CF2 adsorbed on Si(111) with monolayer OH termination of the top Si atoms, adsorbed without dissociation, 0.87/nm² | ωB97M-V//r²SCAN+rVV10 (remark: not checked against measurements; an idealized termination; at best metastable, as a reacted form is lower in r2SCAN+rVV10) | adsorption energy, negative when adsorption is favourable: -0.35 eV
adsorbed WCl5 on fluorinated bixbyite-phase In2O3(111) with a bridging F density of 3.4 nm⁻², adsorbed without dissociation, 0.56/nm² | RPBE-D3//r²SCAN+rVV10 (remark: not checked against measurements; partly dissociated, with a bond stretched by over 18%; the gap nearly closes, so it's sensitive to the cell and method; a bond of the surface opens) | adsorption energy, negative when adsorption is favourable: -2.59 eV
Ni(PF3)4/NiAl(110) adsorption system (Al/Ni-terminated, 4.9 C2H5/nm² preadsorbed), in-plane cell area 1.64 nm² | rev-vdW-DF2 (remark: this method missed its lab check on clean surfaces) | surface binding energy of the adsorbate, Eb (negative if bound): -0.48 eV | change in adsorbate binding energy from the clean surface (positive = weakened, negative = strengthened): -0.03 eV
Ru(acac)3 adsorbed on amorphous HfO2 with 6.7 OH per nm², adsorbed without dissociation, 0.42/nm² | ωB97M-V//r²SCAN+rVV10 (remark: not checked against measurements; partly dissociated, with a bond stretched by over 18%; one small patch, and a learned potential made the glass) | adsorption energy, negative when adsorption is favourable: -1.94 eV
SF6 adsorbed on bare wurtzite ZnO(10-10), coverage 0.75 per nm², intact | rev-vdW-DF2//r²SCAN+rVV10 (remark: not checked against measurements) | adsorption energy, negative when adsorption is favourable: -0.22 eV
adsorbed Si2H6 on rutile SnO2(110) after fluorination to 4.7 terminal plus 4.7 bridging F per nm², adsorbed without dissociation, 0.78/nm² | rev-vdW-DF2//r²SCAN+rVV10 (remark: not checked against measurements; the gap nearly closes, so it's sensitive to the cell and method; depends on the slab's thickness; at best metastable, as a reacted form is lower in r2SCAN+rVV10) | adsorption energy, negative when adsorption is favourable: -0.36 eV
(CH3)2NNH2 adsorbed on Ru(0001) precovered with 11.8 F per nm², 1.02 nm² cell | RPBE//rev-vdW-DF2 (remark: the same calculation in rev-vdW-DF2 missed its lab check on clean surfaces) | surface binding energy of the adsorbate, Eb (negative if bound): -1.02 eV | change in adsorbate binding energy from the clean surface (positive = weakened, negative = strengthened): -0.53 eV
O2 on fluorine-treated MgO(111), bridging F density 13.1 nm⁻², adsorbed without dissociation, 1.09/nm² | rev-vdW-DF2//r²SCAN+rVV10 (remark: not checked against measurements) | adsorption energy, negative when adsorption is favourable: -0.07 eV